DFT results

OsAs12O20 (I23) | r2SCAN meta-GGA | D$_{calc}$ 5.55 g/cm^3 | energy relative to competing phases 256 meV/atom | cohesive energy per atom 4.00 eV/atom
magnesium zinc oxide Mg$_5$ZnO$_6$ (C2/m) | phonons at Γ and the response to a field (r²SCAN) | static permittivity entered in the AMSET transport calculation 11.4 | effective polar-mode energy E$_{po}$ 82 meV
TiSe5 (Cmcm) | r2SCAN meta-GGA (remark: only rough, in a semimetal) | median-to-maximum ratio of the plasma frequencies along the three principal axes 0.66
bismuth cadmium selenide Bi$_4$CdSe$_7$ (P$\bar{3}$m1) | r²SCAN+rVV10 | calculated VBM–CBM gap 0.68 eV